Simulation summary

Ti2AlN (space group P63/mmc), MAX-phase structure, in shear on (0001) along [1-100], other stresses relaxed by DFT (r2SCAN) -> strain energy at 13.1% shear strain 84.4 meV/atom, strain energy at 13.6% shear strain 88.8 meV/atom, strain energy at 14% shear strain 93.3 meV/atom
vanadium monocarbide (VC) (space group Fm-3m, #225), under uniaxial tension along [111], all other stress components relaxed by DFT (r2SCAN) (remark: run without spin, though a magnetic state lies lower at the highest stress; past the first instability in r2SCAN) -> deformation energy ΔE at 10% strain in tension 130.5 meV/atom, deformation energy ΔE at 12.5% strain in tension 197.8 meV/atom, deformation energy ΔE at 15% strain in tension 275.8 meV/atom, deformation energy ΔE at 17.5% strain in tension 362.8 meV/atom, deformation energy ΔE at 20% strain in tension 456.0 meV/atom, deformation energy ΔE at 22.5% strain in tension 553.1 meV/atom
hafnium diboride (HfB2) (space group P6/mmm, #191), structure type AlB2, tensile axis ∥ [2-1-10], other σ_ij = 0 by DFT (r2SCAN) (remark: past the first instability in r2SCAN) -> deformation energy ΔE at 27.5% strain in tension 741.8 meV/atom, deformation energy ΔE at 30% strain in tension 832.1 meV/atom, deformation energy ΔE at 32.5% strain in tension 920.3 meV/atom
zinc(II) sulfide (ZnS) (space group P63mc, #186), wurtzite phase, under pure shear stress on the (0001) plane in the [1-100] direction by DFT (r2SCAN) -> strain energy at 35% shear strain 170.9 meV/atom
Ta (space group Im-3m), in shear on (123) along [-1-11], other stresses relaxed by DFT (r2SCAN) (remark: past the first instability in r2SCAN) -> strain energy at 17.5% shear strain 79.8 meV/atom, strain energy at 19.8% shear strain 96.2 meV/atom, strain energy at 21% shear strain 105.3 meV/atom, strain energy at 22.8% shear strain 117.7 meV/atom, strain energy at 24.5% shear strain 129.6 meV/atom
niobium(IV) carbide (NbC) (space group Fm-3m, #225), under uniaxial tension along [110], all other stress components relaxed by DFT (r2SCAN) -> deformation energy ΔE at 1% strain in tension 1.7 meV/atom, deformation energy ΔE at 2.5% strain in tension 10.4 meV/atom, deformation energy ΔE at 5% strain in tension 39.6 meV/atom, deformation energy ΔE at 7.5% strain in tension 83.9 meV/atom
iron monoaluminide (FeAl) (space group Pm-3m, #221), under uniaxial tension along [111], all other stress components relaxed by DFT (r2SCAN) (remark: a lower, probably false magnetic state was set aside; run without spin, though a magnetic state lies lower at the highest stress) -> deformation energy ΔE at 15% strain in tension 194.5 meV/atom
niobium mononitride (NbN) (space group Fm-3m, #225), fully relaxed (111)[-1-12] shear deformation by DFT (r2SCAN) (remark: in r2SCAN the structure is unstable, or nearly so, even before it's strained) -> strain energy at 21% shear strain 196.1 meV/atom, strain energy at 24.5% shear strain 248.2 meV/atom, strain energy at 28% shear strain 302.2 meV/atom, strain energy at 29.9% shear strain 331.2 meV/atom, strain energy at 31.5% shear strain 354.3 meV/atom, strain energy at 33.2% shear strain 378.5 meV/atom
cobalt metal (Co) (space group Fm-3m, #225), fully relaxed (111)[-1-12] shear deformation by DFT (PBEsol) (remark: past the first instability in PBEsol) -> strain energy at 17.5% shear strain 97.6 meV/atom, strain energy at 21% shear strain 140.2 meV/atom, strain energy at 24.5% shear strain 185.9 meV/atom, strain energy at 28% shear strain 231.5 meV/atom, strain energy at 31.5% shear strain 276.3 meV/atom
NbAl3 (space group I4/mmm), D022 structure, in tension along [001], other stresses relaxed by DFT (r2SCAN) -> deformation energy ΔE at 15% strain in tension 240.3 meV/atom
titanium disilicide (TiSi2) (space group Cmcm, #63), C49-type, a < c < b, sheared along [100] on (010), with the other five stress components relaxed by DFT (r2SCAN) (remark: past the first instability in r2SCAN) -> strain energy at 21% shear strain 193.6 meV/atom, strain energy at 22.8% shear strain 219.1 meV/atom, strain energy at 24.5% shear strain 242.4 meV/atom
gallium(III) phosphide (GaP) (space group F-43m, #216), fully relaxed (111)[-1-12] shear deformation by DFT (r2SCAN) -> strain energy at 21% shear strain 151.8 meV/atom, strain energy at 24.5% shear strain 206.8 meV/atom, strain energy at 28% shear strain 267.6 meV/atom, strain energy at 30.2% shear strain 307.2 meV/atom, strain energy at 31.5% shear strain 330.5 meV/atom, strain energy at 33.2% shear strain 361.3 meV/atom
Re (space group P63/mmc), in tension along [0001], other stresses relaxed by DFT (r2SCAN) (remark: in r2SCAN the structure is unstable, or nearly so, even before it's strained) -> deformation energy ΔE at 1% strain in tension 2.7 meV/atom, deformation energy ΔE at 2.5% strain in tension 16.5 meV/atom, deformation energy ΔE at 5% strain in tension 64.0 meV/atom, deformation energy ΔE at 7.5% strain in tension 136.6 meV/atom, deformation energy ΔE at 10% strain in tension 229.2 meV/atom, deformation energy ΔE at 12.5% strain in tension 334.2 meV/atom
Mo3Al (space group Pm-3n, #223), structure type Cr3Si, tensile axis ∥ [110], other σ_ij = 0 by DFT (r2SCAN) -> deformation energy ΔE at 15% strain in tension 233.2 meV/atom, deformation energy ΔE at 17.5% strain in tension 298.1 meV/atom, deformation energy ΔE at 20% strain in tension 365.0 meV/atom, deformation energy ΔE at 22.5% strain in tension 432.6 meV/atom, deformation energy ΔE at 25% strain in tension 499.6 meV/atom, deformation energy ΔE at 27.5% strain in tension 565.0 meV/atom
indium(III) phosphide (InP) (space group F-43m, #216), ordered alloy with Si on 1 of 8 P sites, electrically neutral F-43m cell of In8P7Si, shear loading along [11-2] on (111), fully relaxed apart from the imposed shear by DFT (r2SCAN) -> strain energy at 1.4% shear strain 0.3 meV/atom, strain energy at 3.5% shear strain 1.8 meV/atom, strain energy at 7% shear strain 7.1 meV/atom, strain energy at 10.5% shear strain 16.0 meV/atom, strain energy at 14% shear strain 28.4 meV/atom, strain energy at 17.5% shear strain 44.0 meV/atom
hafnium metal (Hf) (space group P63/mmc, #194), fully relaxed (0001)[2-1-10] shear deformation by DFT (r2SCAN) -> strain energy at 19.2% shear strain 123.3 meV/atom, strain energy at 21% shear strain 139.5 meV/atom
TiAl3 (space group I4/mmm), D022 structure, in shear on (001) along [010], other stresses relaxed by DFT (r2SCAN) -> strain energy at 21% shear strain 194.1 meV/atom, strain energy at 22.8% shear strain 220.1 meV/atom, strain energy at 23.6% shear strain 232.4 meV/atom, strain energy at 24.1% shear strain 236.8 meV/atom
titanium mononitride (TiN) (space group Fm-3m, #225), under uniaxial tension along [221], all other stress components relaxed by DFT (r2SCAN) (remark: past the first instability in r2SCAN) -> deformation energy ΔE at 12.5% strain in tension 180.1 meV/atom
molybdenum monophosphide (MoP) (space group P-6m2, #187), structure type WC, tensile axis ∥ [0001], other σ_ij = 0 by DFT (r2SCAN) -> deformation energy ΔE at 15% strain in tension 301.3 meV/atom
TaC (space group Fm-3m), in tension along [100], other stresses relaxed by DFT (r2SCAN) (remark: past the first instability in r2SCAN) -> deformation energy ΔE at 5% strain in tension 51.6 meV/atom
hafnium mononitride (HfN) (space group Fm-3m, #225), fully relaxed (111)[11-2] shear deformation by DFT (r2SCAN) (remark: past the first instability in r2SCAN) -> strain energy at 49% shear strain 1084.0 meV/atom
Ni3Al (space group Pm-3m), L12 structure, in shear on (111) along [11-2], other stresses relaxed by DFT (PBEsol) (remark: past the first instability in PBEsol) -> strain energy at 14% shear strain 28.5 meV/atom, strain energy at 17.5% shear strain 38.9 meV/atom, strain energy at 21% shear strain 49.3 meV/atom, strain energy at 24.5% shear strain 59.2 meV/atom
pentamolybdenum trisilicide (Mo5Si3) (space group I4/mcm, #140), structure type W5Si3, tensile axis ∥ [100], other σ_ij = 0 by DFT (r2SCAN) -> deformation energy ΔE at 1% strain in tension 1.6 meV/atom, deformation energy ΔE at 2.5% strain in tension 9.2 meV/atom, deformation energy ΔE at 5% strain in tension 33.9 meV/atom, deformation energy ΔE at 7.5% strain in tension 69.6 meV/atom, deformation energy ΔE at 10% strain in tension 112.9 meV/atom, deformation energy ΔE at 12.5% strain in tension 160.4 meV/atom
Rh2Si (space group Pnma, #62), Co2Si-type phase, cell edges b < a < c, stretched along [010] with zero transverse and shear stresses by DFT (r2SCAN) -> deformation energy ΔE at 1% strain in tension 0.9 meV/atom, deformation energy ΔE at 2.5% strain in tension 5.5 meV/atom, deformation energy ΔE at 5% strain in tension 21.2 meV/atom, deformation energy ΔE at 7.5% strain in tension 44.9 meV/atom, deformation energy ΔE at 10% strain in tension 74.1 meV/atom
cobalt monoaluminide (CoAl) (space group Pm-3m, #221), fully relaxed (112)[-1-11] shear deformation by DFT (r2SCAN) -> strain energy at 21% shear strain 122.7 meV/atom, strain energy at 24.5% shear strain 155.8 meV/atom, strain energy at 28% shear strain 189.2 meV/atom, strain energy at 31.5% shear strain 222.9 meV/atom, strain energy at 35% shear strain 256.4 meV/atom
TiB2 (space group P6/mmm), AlB2-type structure, in tension along [0001], other stresses relaxed by DFT (r2SCAN) (remark: past the first instability in r2SCAN) -> deformation energy ΔE at 27.5% strain in tension 574.9 meV/atom, deformation energy ΔE at 30% strain in tension 655.0 meV/atom, deformation energy ΔE at 32.5% strain in tension 736.0 meV/atom, deformation energy ΔE at 35% strain in tension 816.9 meV/atom, deformation energy ΔE at 37.5% strain in tension 896.9 meV/atom, deformation energy ΔE at 40% strain in tension 975.3 meV/atom
W5Si3 (space group I4/mcm), W5Si3-type structure, in tension along [110], other stresses relaxed by DFT (r2SCAN) (remark: past the first instability in r2SCAN) -> deformation energy ΔE at 12.5% strain in tension 190.3 meV/atom, deformation energy ΔE at 15% strain in tension 248.5 meV/atom, deformation energy ΔE at 17.5% strain in tension 306.3 meV/atom, deformation energy ΔE at 20% strain in tension 361.0 meV/atom
titania (TiO2) (space group I41/amd, #141), anatase, [100] shear on (010) under otherwise stress-free conditions by DFT (r2SCAN) (remark: past the first instability in r2SCAN) -> strain energy at 38.5% shear strain 348.4 meV/atom, strain energy at 42% shear strain 407.8 meV/atom
dipalladium silicide (Pd2Si) (space group P-62m, #189), structure type Fe2P, tensile axis ∥ [10-10], other σ_ij = 0 by DFT (r2SCAN) (remark: past the first instability in r2SCAN) -> deformation energy ΔE at 5% strain in tension 11.3 meV/atom, deformation energy ΔE at 7.5% strain in tension 24.1 meV/atom, deformation energy ΔE at 10% strain in tension 40.5 meV/atom, deformation energy ΔE at 12.5% strain in tension 58.7 meV/atom, deformation energy ΔE at 15% strain in tension 77.7 meV/atom, deformation energy ΔE at 17.5% strain in tension 98.3 meV/atom
Cu6Sn5 (space group C2/c, #15), η′-phase structure, axes b < c < a, β = 98°, in shear on (110) along [1-10], other stresses relaxed by DFT (r2SCAN) -> strain energy at 1.4% shear strain 0.5 meV/atom, strain energy at 3.5% shear strain 3.1 meV/atom, strain energy at 7% shear strain 11.9 meV/atom, strain energy at 10.5% shear strain 25.7 meV/atom, strain energy at 14% shear strain 43.4 meV/atom, strain energy at 17.5% shear strain 63.4 meV/atom
ruthenium metal (Ru) (space group Fm-3m, #225), under uniaxial tension along [211], all other stress components relaxed by DFT (r2SCAN) -> deformation energy ΔE at 1% strain in tension 2.0 meV/atom, deformation energy ΔE at 2.5% strain in tension 12.5 meV/atom, deformation energy ΔE at 5% strain in tension 47.4 meV/atom